DFT-PBEsol run on RbBaTeF in P4/nmm finished: hole effective mass mh* harmonically averaged over directions = 1.070 m_e
r2SCAN+SOC run on Ta2Nb3Ti2 in R-3m finished: electronic DOS in a window of about ±0.2 eV centered on the Fermi energy = 1.622 states/eV per atom
DFT-PBEsol run on RhNi4 in I4/mmm finished: lattice parameter a = 2.533 angstrom, unit cell dimension c = 17.36 angstrom, D_calc = 10.07 g/cm^3, nearest-neighbor distance averaged over all atoms = 2.463 angstrom, shortest Ni–neighbor distance in the first coordination shell = 2.437 angstrom, longest Ni–X distance (X = first-shell neighbor) = 2.565 angstrom
B3PW91 run on NaHgSe in C2/m, under uniaxial strain of +2% in the [001] direction finished: calculated min. direct gap = 2.353 eV
SOGGA11 run on TaFe4Hg in F-43m finished: volume per atom = 14 Å3/atom
HSE06+D3 run on potassium hexaiodotellurate(IV) in R-3 finished: calculated min. direct gap = 2.493 eV, GH = 3.52 GPa, isotropic Young's modulus in the Voigt–Reuss–Hill (VRH) scheme = 9.38 GPa, elastic tensor component C11 = 15.47 GPa, elastic tensor component C12 = 7.65 GPa, elastic tensor component C13 = 6.67 GPa
optPBE-vdW run on Ti3SiB in Cmcm finished: volume per atom = 14 Å3/atom
r2SCAN+D3(BJ) run on C8H6Se2 in P21/c finished: D_calc = 2.243 g/cm^3, nearest-neighbor distance averaged over all atoms = 1.216 angstrom, lattice parameter a = 9.235 angstrom, unit cell dimension b = 5.768 angstrom, unit cell dimension c = 7.850 angstrom, conventional unit-cell parameter β = 112.9 °